Formula, Space group, Case, Theory, Surface energy σ [J/m^2]
CaSn2Bi, Cmcm, (131) surface, r2SCAN+rVV10, 0.60